Computed values

1. BaSrTiO4 [C2/m]: r²SCAN net magnetization 0.00 μ_B/atom
2. LaAcSe2I2 [R-3m]: HSEsol net magnetization 0.00 μ_B/atom
3. antiperovskite Fe3CuN: r²SCAN net magnetization 1.60 μ_B/atom
4. monoclinic SrCaSiO4 [P2_1/c]: r²SCAN net magnetization 0.00 μ_B/atom
5. GdTcO4Br2 [I-4m2]: r²SCAN+rVV10 net magnetization 0.00 μ_B/atom
6. monoclinic Pd3O2(P2O7) [C2/m]: r²SCAN (remark: the magnetic order is undecided) net magnetization 0.01 μ_B/atom
7. cubic Sr-La-Zn compound SrLaZn2 [Fm-3m]: r²SCAN net magnetization 0.00 μ_B/atom
8. orthorhombic CsCrTiCl6 (cesium chromium titanium chloride) [Imma]: PBE net magnetization 0.56 μ_B/atom
9. hexagonal Ca2LuN2 (calcium lutetium nitride) [P6_3/mmc]: r²SCAN net magnetization 0.00 μ_B/atom
10. ThNiAs2 [P4/nmm]: r²SCAN (remark: the magnetic order is undecided) net magnetization 0.07 μ_B/atom
11. monoclinic SrMnAs2 (strontium manganese arsenide) [P2_1/m]: r²SCAN net magnetization 0.00 μ_B/atom
12. rhombohedral Na3LaBr6 (sodium lanthanum bromide) [R3]: r²SCAN+rVV10 net magnetization 0.00 μ_B/atom
13. monoclinic La2LuNiO6 (lanthanum lutetium nickel oxide) [P2_1/c]: r²SCAN (remark: the magnetic order is undecided) net magnetization 0.00 μ_B/atom
14. Sr2MnWO6 [R-3]: r²SCAN+U net magnetization 0.10 μ_B/atom
15. monoclinic FeMo2O4 (iron molybdenum oxide) [C2/m]: r²SCAN+U net magnetization 0.00 μ_B/atom
16. hexagonal NaAc3SnS7 (sodium actinium tin sulfide) [P6_3]: r²SCANh net magnetization 0.00 μ_B/atom
17. trigonal Tl2CdO2 (thallium cadmium oxide) [P-3m1]: r²SCAN+rVV10 net magnetization 0.00 μ_B/atom
18. Tl2GdO2Cl [P-3m1]: r²SCAN+rVV10 net magnetization 0.00 μ_B/atom
19. NaTl2VO4 [P21/m]: r²SCAN+rVV10 net magnetization 0.00 μ_B/atom
20. tetragonal Zr-Ni-Zn-Ga compound Zr2Ni3ZnGa2 [P-4m2]: r²SCAN+rVV10 net magnetization 0.00 μ_B/atom
21. tetragonal KCdAlAs2 (potassium cadmium aluminum arsenide) [I-4m2]: r²SCAN net magnetization 0.00 μ_B/atom
22. GdPt2Si2 [P4/nmm]: r²SCAN+rVV10 (remark: the magnetic order is undecided) net magnetization 0.00 μ_B/atom
23. FePdF6 [P4/mmm]: r²SCAN+U net magnetization 0.00 μ_B/atom
24. alpha-AgGaO2 [R-3m]: r²SCAN net magnetization 0.00 μ_B/atom